First-principles data

HSE06 on r²SCAN+rVV10 geometries run on perovskite SrTiO3 with 6 Sr replaced by Ca and 6 Ti by Zr in a supercell of 8 formula units, one special quasirandom structure, stress-free (remark: not checked against measurements; the perovskite cell's tilts and polarity may come from its cation order) finished: formation energy relative to 0.25 perovskite SrTiO3 + 0.75 perovskite CaZrO3 = 99.9 meV per formula unit